1. isolated Pd⁰–Au⁰ atom pair, lowest state identified, spin-unrestricted SCF: scalar-relativistic ωB97M-V (remark: unlike r2SCAN's) excess of α over β electrons at an interatomic distance of 0.45 Å 3
2. an isolated pair of neutral Cs atoms, lowest electronic state found, spin-unrestricted: scalar-relativistic r2SCAN excess of α over β electrons at an interatomic distance of 3.75 Å 0.00, excess of α over β electrons at an interatomic distance of 4 Å 0.00
3. isolated B⁰–Tc⁰ atom pair, lowest state identified, spin-unrestricted SCF: scalar-relativistic r2SCAN excess of α over β electrons at an interatomic distance of 0.4 Å 0.00, excess of α over β electrons at an interatomic distance of 0.45 Å 0.00, excess of α over β electrons at an interatomic distance of 0.5 Å 0.00, excess of α over β electrons at an interatomic distance of 0.6 Å 0.00, excess of α over β electrons at an interatomic distance of 0.7 Å 0.00, excess of α over β electrons at an interatomic distance of 0.8 Å 0.00
4. isolated P⁰–K⁰ atom pair, lowest state identified, spin-unrestricted SCF: scalar-relativistic r2SCAN excess of α over β electrons at an interatomic distance of 0.45 Å 0.00, excess of α over β electrons at an interatomic distance of 0.5 Å 0.00, excess of α over β electrons at an interatomic distance of 0.6 Å 0.00, excess of α over β electrons at an interatomic distance of 0.7 Å 2, excess of α over β electrons at an interatomic distance of 0.8 Å 4, excess of α over β electrons at an interatomic distance of 0.9 Å 0.00
5. isolated Y⁰–Ta⁰ atom pair, lowest state identified, spin-unrestricted SCF: scalar-relativistic MP2 (remark: unlike r2SCAN's) excess of α over β electrons at an interatomic distance of 1.4 Å 2, excess of α over β electrons at an interatomic distance of 1.5 Å 2, excess of α over β electrons at an interatomic distance of 1.6 Å 2, excess of α over β electrons at an interatomic distance of 2 Å 0.00
6. an isolated pair of neutral Al and Os atoms, lowest electronic state found, spin-unrestricted: scalar-relativistic r2SCAN excess of α over β electrons at an interatomic distance of 0.6 Å 1, excess of α over β electrons at an interatomic distance of 0.7 Å 1, excess of α over β electrons at an interatomic distance of 0.8 Å 1, excess of α over β electrons at an interatomic distance of 0.9 Å 1, excess of α over β electrons at an interatomic distance of 1 Å 1, excess of α over β electrons at an interatomic distance of 1.1 Å 1
7. an isolated pair of neutral B and Co atoms, lowest electronic state found, spin-unrestricted: scalar-relativistic Hartree-Fock (remark: unlike r2SCAN's) excess of α over β electrons at an interatomic distance of 1.1 Å 2, excess of α over β electrons at an interatomic distance of 1.2 Å 2
8. an isolated pair of neutral As and Cd atoms, lowest electronic state found, spin-unrestricted: scalar-relativistic r2SCAN (remark: spin-contaminated, so the true ground state's may differ) excess of α over β electrons at an interatomic distance of 0.35 Å 1